{"formula": "aluminum tetraoxycarbide (Al4CO4)", "sg": "Cmc2_1, No. 36", "case": "rhenium on the aluminum site (ReAl) (site 3 of 3), 1 in 16", "xc": "r²SCAN", "M_tot per cell [μ_B]": 2}
{"formula": "Mg2Pt9Sb", "sg": "P4/mmm, No. 123", "case": "lithium on the magnesium site (LiMg), 1 in 8", "xc": "r²SCAN", "a [Å]": 3.946, "c [Å]": 11.97, "average nearest-neighbor distance at the 12-coordinate dopant site [Å]": 2.757, "relative change in volume per atom [%]": -0.418}